Calculated properties

Cd6S5Te [R3], +1% uniaxial strain along [1-100], other dimensions held
functional: r²SCAN
computed electronic band gap: 1.3 eV

Ba2In6Cd [P-3m1, trigonal]
functional: WC
computed electronic band gap: 0.0 eV

Au2Sn2Te3 [Cmce, orthorhombic]
functional: HSE
computed electronic band gap: 0.0 eV

PtCuAl6 [P4/mmm, tetragonal], at 6 GPa
functional: GGA-PBEsol
computed electronic band gap: 0.0 eV

K2In3 [I4/mmm]
functional: AM05
remark: doubtful: the gap is so narrow that the bands may be crossed or inverted
computed electronic band gap: 0.1 eV

C4H4P8 [P2_1/c, monoclinic]
functional: HSE06+D3(BJ)
computed electronic band gap: 0.0 eV

Li2InGaSe2Te2 [P1, triclinic]
functional: r²SCAN
computed electronic band gap: 0.7 eV

Ag7Cu [Fm-3m]
functional: HSE
computed electronic band gap: 0.0 eV

MgSc2Te4 [Ama2, orthorhombic]
functional: DFT-LDA
computed electronic band gap: 1.4 eV

Rh7Ge [Pmm2], on the lattice of Co7Ge
functional: r²SCAN
computed electronic band gap: 0.0 eV

beta-Mg2P2O7 [C2/m]
functional: r²SCAN
computed electronic band gap: 6.4 eV

GaSc2N3 [Cmcm, orthorhombic], -1.5% biaxial strain in the (100) plane
functional: HSE
computed electronic band gap: 2.2 eV

KMg4Bi3 [P4/mmm, tetragonal]
functional: HSE
computed electronic band gap: 0.9 eV

La2Cu4GeSb3 [P-4m2]
functional: HSE
computed electronic band gap: 0.0 eV

Cs2NaMnH6 [P-3m1, trigonal], +3% biaxial strain in the (0001) plane, other dimensions held
functional: HSE
remark: doubtful: the k-points may have missed a band edge, or a crossing of bands
computed electronic band gap: 2.5 eV

C6H18Cr2N12 [R-3, rhombohedral], +0.8% uniaxial strain along [1-100]
functional: r2SCAN0
computed electronic band gap: 6.1 eV